amorphous InGaZnO4 quenched at 3 K/ps, In atom (bonded to 5 O; 3.94 Å from the defect) at interstitial H (charge +1; as a hydroxyl; nearest metals Zn at 2.4 Å, Zn at 2.4 Å, In at 2.5 Å, Ga at 2.6 Å and Ga at 2.9 Å) by HSE06 on r2SCAN geometries (remark: such values missed their lab check, which had only other elements; a learned potential made the glass; includes a lasting rearrangement of the glass) => C_Q(¹¹⁵In) -154 MHz